DFT results

orthorhombic BiSn2SrBa [Imm2] by r²SCAN+rVV10 -> reflectance dip wavelength 460 nm, minimum reflectance of the dip 39 %
SrCaInAl [F-43m] by DFT (r2SCAN) -> reflectance dip wavelength 570 nm, minimum reflectance of the dip 53 %
rhombohedral Al8Y3La [R3m] by DFT (r2SCAN) -> reflectance dip wavelength 400 nm, minimum reflectance of the dip 53 %
Ag2Se [Fm-3m] by DFT (r2SCAN) -> reflectance dip wavelength 420 nm, minimum reflectance of the dip 23 %
CaLa2Te3 [Immm] by r²SCAN+rVV10 -> reflectance dip wavelength 530 nm, minimum reflectance of the dip 11 %
cubic GaZnCuPd [F-43m] by DFT (r2SCAN) -> reflectance dip wavelength 530 nm, minimum reflectance of the dip 26 %
TiCuGaSi [P4/nmm] by DFT (r2SCAN) -> reflectance dip wavelength 630 nm, minimum reflectance of the dip 46 %
Ba2Au4ZnGe3 [P-4m2] by DFT (r2SCAN) -> reflectance dip wavelength 690 nm, minimum reflectance of the dip 52 %